Calculated properties

Crystal & Symmetry & Method & Result \\
\hline
Ca3Ag4In7 & C2/m & DFT-r2SCAN & states at the Fermi level 0.38 per eV per atom \\
tetragonal InAgBa4 & P4/mmm & DFT-r2SCAN & energy of formation -0.29 eV per atom \\
rhombohedral Al2ZnCu4Hf & R-3m & DFT-r2SCAN & reflectance (450 nm) 51 %; reflectance (550 nm) 52 %; reflectance (633 nm) 56 %; reflectance (650 nm) 57 % \\
trigonal CeH2P2O6 & P-3m1 & r2SCAN+rVV10 & mean Bader basin volume (Ce) 16.0 Å³; mean Bader basin volume (H) 9.9 Å³; mean Bader basin volume (P) 3.7 Å³; mean Bader basin volume (O) 17.5 Å³ \\